Computed values

wurtzite gallium mononitride (No. 186), Mo interstitial (Moᵢ), charge +1, spin 1/2, about C3v symmetry, nucleus: Mo with 6 N at 2.25 to 2.36 Å and 6 Ga at 2.30 to 2.69 Å, part of the defect and with the most spin
functional: PBEsol on HSE06 geometries
remark: transition-metal guests' couplings missed their lab check; the orbital term is left out, and may be large
isotropic ⁹⁵Mo hyperfine coupling a: 52.0 MHz
molybdenum-95 axial hyperfine coupling b (A∥ = a + 2b): -23.6 MHz

tetragonal iridium(IV) oxide (No. 136), Re diffusion by exchange with a vacancy, on Ir's site, paired with a vacancy of Ir
functional: DFT (r2SCAN)
remark: not checked against measurements
solute–vacancy binding energy (positive = attractive): 1.61 eV

reaction Ti(N(CH3)2)(NH3)(Cp)* → Ti(N(CH3)2)(Cp)* + NH3* on N/Ti-terminated TiN(100)
functional: harmonic transition-state theory on RPBE//rev-vdW-DF2
200 °C forward rate constant, log10(k/s⁻¹): 13.0
300 °C forward rate constant, log10(k/s⁻¹): 13.0
400 °C forward rate constant, log10(k/s⁻¹): 13.0
log10 of the reverse rate coefficient in s⁻¹ per surface site at 300 °C, for unit coverages of the reacting species: 7.2

V_O–H complex near the interface of Al₂O₃ with Ga-terminated GaAs(001), 0.1 Å into the amorphous Al2O3 from interface 1, the upper cation-terminated (001) face of GaAs against Al2O3
functional: DFT (r2SCAN)
remark: one site in one model; includes a wider rearrangement of the stack; a lower structure may be missing; not checked against measurements
energy released on binding a free H atom with the Fermi level at the bottom of the GaAs conduction band: 1.82 eV

a-In–Ga–Zn–O with cation ratio In:Ga:Zn = 2:3:1, O atom (neighbours Ga at 1.81 Å (which has 4 O), Ga at 1.86 Å (4 O), In at 2.12 Å (6 O); 2.06 Å from the defect) at an O vacancy (charge +2; the missing O was bonded to 1 In and 2 Ga; nearest metals Ga at 2.3 Å, Ga at 2.4 Å, In at 2.6 Å, Zn at 2.8 Å and Ga at 3.1 Å)
functional: LAK on r²SCAN geometries
remark: such values missed their lab check; a learned potential made the glass; includes a lasting rearrangement of the glass
nuclear quadrupole coupling constant C_Q of ¹⁷O: 4.61 MHz
electric-field-gradient (EFG) asymmetry η: 0.54

Si vacancy with added 2 H near the interface of HfO2/SiO2 on Si(001), 3.0 Å into the Si from interface 1, the upper (001) face of Si against SiO2
functional: HISS
remark: one site in one model; a nearby site is lower; a lower state of another sort isn't counted; not checked against measurements
energy of the passivation reaction with respect to free H₂ molecules, for a Fermi level at the center of the Si bandgap (negative values exothermic): -2.18 eV

quartz-type germanium(IV) oxide, Y–H defect pair (Y_Ge–Hᵢ), in its lowest form at each charge
functional: hybrid DFT (HSE06)
remark: not checked against measurements
relaxation volume of the defect with charge 0: 24.5 Å³
slope of the defect formation energy versus biaxial strain in the (001) plane (tensile positive) for charge state 0: -87 meV/%
strain derivative of the defect formation energy for uniaxial stress along [100] (tensile strain positive), charge state 0, minimum over defect orientations: -73 meV/%
rate of change of the formation energy with uniaxial-stress tensile strain along [100], q = 0, highest value over orientations: 26 meV/%

ZnSnO₃ (amorphous), one H2O molecule, at one cell's lowest site, centred 1.18 Å from the nearest atom of the undisturbed glass, closest contact H to O 1.39 Å, at rest
functional: r²SCAN+rVV10
remark: a learned potential made the glass; bonds of the glass change; for the intact gas, which may also react with the glass; the energy may include a settling of the glass
7th highest harmonic vibrational wavenumber of the guest in the rigid glass: 530 1/cm
8th highest harmonic vibrational wavenumber of the guest in the rigid glass: 300 1/cm
9th highest harmonic vibrational wavenumber of the guest in the rigid glass: 260 1/cm

HBr adsorbed on bare 4H-SiC(112̄0), coverage 0.93 per nm², reacted: split into Br (on Si) and H (on C), 1 Br-H bond opened
functional: r²SCAN+rVV10
remark: this method missed its lab check; other products may be lower
reactive adsorption energy from the gas (negative if exothermic): -3.30 eV

aqueous conversion of [Ce(P2O7)(H2O)6]⁻ (square antiprismatic, doublet, ligand bound by 2 phosphoryl O) to [Ce(P2O7)(H2O)5]⁻ (dodecahedral, doublet, ligand bound by 3 phosphoryl O), balanced by liquid water; ligand, in any protonation state: pyrophosphate
functional: LC-ωPBE-D3(BJ)/SMD//B3LYP-D4 with no outer waters
remark: not checked against measurements
change in standard Gibbs free energy at 25 °C: 9.4 kJ/mol

F/a-Al₂O₃ at 7.2 F atoms nm⁻², F atom (bonded to C; one of 6 alike) of intact adsorbed hexafluoroacetylacetone (enol), coverage 0.90 per nm²
functional: PBEsol ΔSCF on r²SCAN+rVV10 geometries
remark: not checked against measurements; one small patch, and a learned potential made the glass; the surface is metastable, as it has a lower form
F 1s binding energy shift with respect to F bonded to C in Hhfac vapor, average of 6 like atoms: 0.14 eV

a 4-atom In cluster on bare RuAl(110), lowest form found, unreacted with the surface
functional: DFT (PBEsol)
remark: the same calculation in r2SCAN+rVV10 missed its lab check; a larger cell may hold a lower, longer shape
E_b/n relative to isolated adatoms (positive = attractive): -0.06 eV
binding energy of one atom to the rest of the adsorbed cluster, relative to an isolated adatom (positive if bound): -0.29 eV
E_b = (E_slab + n E_atom − E_cluster/slab)/n: 3.49 eV
dissociation energy into adsorbed 2-atom and 2-atom clusters: -0.30 eV

Sn solute at the CSL-matched Cu(111)‖Mo(110) interface, one solute atom per 1.11 nm², matched at 10:8 surface cells, rotated by 5.3°, Mo strained by 0.3% and -1.7%
functional: DFT (PBEsol)
remark: not checked against measurements; an idealized interface, with no sites tried inside the Mo
minimum segregation energy over all sites, relative to a substitutional site in bulk Cu (negative if bound): -0.36 eV

In-Zn-O in the amorphous phase (In:Zn at. ratio 5:1), O atom (bonded to 3 In; 1.64 Å from the defect) at interstitial H (charge -1; as a hydroxyl; nearest metals In at 2.6 Å, In at 2.8 Å, In at 2.8 Å, In at 2.8 Å and In at 2.8 Å)
functional: HSE06 on r²SCAN geometries
remark: such values missed their lab check; a learned potential made the glass; it may ionize in a larger cell; metals trap two of the electrons, and in HSE06 such forms are almost never as stable as charge +1; includes a lasting rearrangement of the glass
nuclear quadrupole coupling constant C_Q of ¹⁷O: 3.79 MHz

IrSi (Pnma), dissolved Cu, rich limits set by the pure elements or spontaneous vacancies, ignoring other compounds
functional: DFT (r2SCAN)
remark: not checked against measurements
equilibrium activation energy for diffusion by the interstitial mechanism, relative to its most stable site (Ir-rich limit): 1.93 eV
equilibrium activation energy for diffusion by the interstitial mechanism, relative to its most stable site (Si-rich limit): 3.39 eV

gas-phase dissociation YEt2(OH)⁺ (rearranged) → YEt2 + OH⁺
functional: ωB97M-V//ωB97X-D3(BJ)
remark: not checked against measurements
D(0 K): 11.54 eV

tetragonal tantalum monoarsenide (No. 109), substrate-free layer, 1.17 nm thick, parallel to the (001) plane, 8 atomic layers, unlike faces with the top one Ta-terminated, with 8.4 F atoms/nm² adsorbed in an ordered layer on the top face, 300 K, current along the more conductive in-plane <100> axis
functional: PBEsol on rescaled r²SCAN geometries
remark: not checked against measurements
conductance per unit width in the ballistic limit (Fermi energy shifted by -0.2 eV): 6.66 G₀/nm
conductance per unit width in the ballistic limit (Fermi energy shifted by -0.1 eV): 6.94 G₀/nm
conductance per unit width in the ballistic limit (Fermi energy shifted by +0.1 eV): 5.06 G₀/nm
conductance per unit width in the ballistic limit (Fermi energy shifted by +0.2 eV): 4.29 G₀/nm

insertion reaction Sn(CH₃)₄ + SiF₂ → Sn(SiF₂CH₃)(CH₃)₃ in the gas phase
functional: ωB97X-D3(BJ)
q(Sn) (Hirshfeld, product): 0.41 e
q(Si) (Hirshfeld, product): 0.39 e

monoclinic hafnium(IV) oxide, Sc–Cu defect pair (Sc_Hf–Cuᵢ), in its lowest form at each charge
functional: DFT (r2SCAN)
remark: not checked against measurements
relaxation volume of the defect with charge 0: 5.1 Å³
slope of the defect formation energy versus biaxial strain in the (001) plane (tensile positive) for charge state 0: -99 meV/%
slope of defect formation energy vs. axial tensile strain, uniaxial stress in the [100] direction, q = 0: -45 meV/%

O impurity at the bcc W Σ5 (210)[001] symmetric tilt GB, 1.11 solute atoms per nm²
functional: RPBE
remark: the same calculation in r2SCAN missed its lab check
strongest-binding-site segregation energy, relative to the most stable site in bulk W (negative if bound): -3.11 eV

Hf₀.₅Zr₀.₅O₂/SiO₂/(001) Si heterostructure, O atom (bonded to 2 Si at 1.59 to 1.72 Å with an angle of 149°; 2.3 Å from the defect's centre; 1.4 Å into the amorphous SiO2 from the Si/SiO2 interface at the channel's lower face) at interstitial H (charge -1; 2.5 Å into the amorphous SiO2 from the SiO2/Hf0.5Zr0.5O2 interface nearest the channel's lower face) in a stack
functional: PBEsol ΔSCF on HSE06 geometries
remark: atoms' shifts narrowly missed their lab check; one small model of the interface; atoms move off their sites
O 1s binding energy shift with respect to the average peak position within the amorphous SiO₂ on top of the channel without the defect: -1.27 eV
initial-state part of the O 1s shift relative to the mean line inside the amorphous SiO₂ on the channel's upper face without the defect: -0.49 eV
O 1s shift, final-state (screening) part, relative to the mean line inside the defect-free amorphous SiO₂ on the upper face of the channel: -0.78 eV

HfZrO4 (Cmmm), P on O's site, on the 4g site with 1 Hf + 2 Zr neighbours at a mean 2.10 Å
functional: DFT (r2SCAN)
r_min(P–O), charge state q = +7: 1.55 Å
phosphorus displacement from the lattice site in the +7 charge state: 1.85 Å

sinoite (disilicon dinitride oxide), Fe substitutional on Si (Fe_Si), net spin 3 μB at charge +1 and 4 μB at charge 0
functional: DD-r²SCAN
remark: the spin is unsure; such values missed their lab check
Franck–Condon shift d_FC in charge state +1, from the geometry of charge state 0: 0.87 eV
Huang–Rhys factor for lattice relaxation after the charge-state change 0 → +1, evaluated in charge state +1: 12
accepting-mode phonon energy ħΩ for charge state +1, along the +1/0 configuration coordinate: 61 meV
Franck–Condon shift d_FC in charge state 0, from the geometry of charge state +1: 0.98 eV
Huang–Rhys factor for lattice relaxation after the charge-state change +1 → 0, evaluated in charge state 0: 13
accepting-mode phonon energy ħΩ for charge state 0, along the +1/0 configuration coordinate: 69 meV

short-circuited MoN(0001)/Zn₀.₆₇Mg₀.₃₃O(0001)/MoN(0001) capacitor with a wurtzite film and Mo-terminated electrodes, 8 cation planes thick, ordered alloy with zigzag chains of the rarer cation, NiAs-type MoN strained to fit the film, single domain, at the interface that the polarization points away from
functional: r²SCAN+rVV10
remark: not checked against measurements; an interface reacted
number of contacts per unit area between film O and electrode Mo atoms: 25.7 per nm²
shortest distance from a film oxygen atom to an electrode molybdenum atom: 2.07 Å
average O(film)–Mo(electrode) contact distance: 2.14 Å
number of contacts per unit area between film Zn and electrode Mo atoms: 18.4 per nm²
shortest distance from a film zinc atom to an electrode molybdenum atom: 2.77 Å
average Zn(film)–Mo(electrode) contact distance: 2.98 Å

interphase-boundary diffusion of O along coincidence-matched Rh(111)/Al-terminated α-Al₂O₃(0001), matched at 3:1 surface cells, rotated by 30°, Al2O3 strained by -2.2% and -2.2%
functional: DFT (r2SCAN)
remark: this method missed its lab check; an idealized interface; some host atoms leave their sites in the lowest form; the cell's two interfaces act on each other across the thin layer
Arrhenius activation energy for diffusion along [1̄01], including any point-defect formation term: 1.19 eV
Arrhenius activation energy for diffusion along [12̄1], including any point-defect formation term: 1.19 eV

bare Ru(0001) surface, band of the up-and-down vibration of H bonded to three Ru (mixed with the in-plane vibration of H bonded to three Ru; 3 modes per cell) at the reacting site before the step SiH2* → SiH* + H* (earlier: SiH4 dissociates at its bond to H, then the fragment gives H to the face), 1.0 nm² cell
functional: rev-vdW-DF2
remark: not checked against measurements; one H had left the Si atom beforehand, which the equation doesn't show
infrared intensity per cell for polarization perpendicular to the surface: 0.0 km/mol

(110)-oriented silicon with hydrogen surface termination outside the reaction site, band of the Si-H stretch of SiH bonded to three Si (2 modes per cell) beside the reacting site before the step AsH3(g) → AsH2* + H* (at two bonded surface atoms (bare Ge and bare Ge)), 1.3 nm² cell
functional: DFT (PBEsol)
remark: not checked against measurements
infrared intensity per cell for polarization perpendicular to the surface: 18 km/mol

reaction MoH2Cp2* → MoH2(Cp)* + (Cp)* on Mo/Si-terminated tetragonal MoSi2(110)
functional: harmonic transition-state theory on RPBE//rev-vdW-DF2
200 °C forward rate constant, log10(k/s⁻¹): 10.8
300 °C forward rate constant, log10(k/s⁻¹): 11.2
400 °C forward rate constant, log10(k/s⁻¹): 11.4
log10 of the reverse rate coefficient in s⁻¹ per surface site at 300 °C, for unit coverages of the reacting species: 11.2
reactive sticking coefficient at 300 °C (log10): -0.1

α-cristobalite SiO₂(101) with a single-silanol density of 4.9 nm⁻², band of the bend of OH bonded to La (one mode per cell) at the reacting site before the step La-O-H* + HfCl4 → La-O-HfCl3* + HCl (earlier: LaCp3 binds at O-H and loses Cp as CpH, then H2O replaces the grafted group's Cp with OH, releasing CpH (twice)), 1.6 nm² cell
functional: r²SCAN+rVV10
remark: such values missed their lab check in r2SCAN+rVV10; other bonds also changed, which the equation doesn't show; less sure, as it couples to atoms that were held
wave number (harmonic): 334 1/cm
harmonic frequency with H replaced by D: 264 1/cm

non-polar Pbcn phase of Hf₀.₅Zr₀.₅O₂, clamped to the polar phase's (101) plane at +3% biaxial strain, in its own lowest orientation, one quasi-random Hf16Zr16O64 cell
functional: r²SCAN+rVV10
effective coordination number (ECN) of Hf: 5.8
average bond distance of Hf to its bonded neighbors: 2.080 Å
effective coordination number (ECN) of Zr: 5.8
average bond distance of Zr to its bonded neighbors: 2.094 Å
effective coordination number (ECN) of O: 2.9
average bond distance of O to its bonded neighbors: 2.087 Å

bilayer of GaSe-type GaInSe2 (Se-Ga-In-Se from the bottom) on SnSe2 in AbC BccB stacking, sites lettered from the bottom, anions in capitals, strained to a common lattice
functional: rev-vdW-DF2 with spin-orbit coupling
remark: not checked against measurements
VBM relative to the vacuum level above (at 0.21 of the way from Γ to K): -6.042 eV
VBM weight on layer 1 from the bottom: 21 %
VBM weight on layer 2 from the bottom: 79 %
conduction band minimum at M relative to the top vacuum level: -5.618 eV
contribution of layer 1 from the bottom to the conduction band minimum: 95 %
contribution of layer 2 from the bottom to the conduction band minimum: 5 %

the gas-phase ligand exchange Rh(hfac)(CO)2 + SiH2Cl2 → RhH(CO)2 + SiHCl2OC(CF3)(CHC(CF3)(O)), hfac: hexafluoroacetylacetonate
functional: r²SCAN-D4//ωB97X-D3(BJ)
remark: not checked against measurements
Δ_rH(298 K): 120.2 kJ/mol